* La2Y3LuO9 (P3m1), +0.8% biaxial strain in the (10-10) plane: HSE06+BSE index of refraction at 589 nm (excitons included) 2.143
* NiAs-type magnesium telluride (P63/mmc, no. 194): HSE06+BSE index of refraction at 589 nm (excitons included) 3.386
* KHBr2 (I4/mcm, no. 140), applied [001]–[100] shear of +4.5%: G0W0+BSE index of refraction at 589 nm (excitons included) 1.772
* SiN2 (Pa-3, no. 205), -1.2% [001] uniaxial strain: HSE06+BSE index of refraction at 589 nm (excitons included) 2.329
* C8H4N2 (P21/c), at 3 GPa: G0W0+BSE index of refraction at 589 nm (excitons included) 1.909
* orthorhombic beryllium silicon nitride (Pna21, no. 33), under biaxial strain of -1% in the (010) plane: HSE06+BSE index of refraction at 589 nm (excitons included) 2.142
* PbZrSi2O7 (C2, no. 5), fixed CaZrSi2O7 cell: G0W0+BSE index of refraction at 589 nm (excitons included) 1.998
* GeHfO3 (Pm-3m, no. 221), at 6 GPa: HSE06+BSE index of refraction at 589 nm (excitons included) 2.981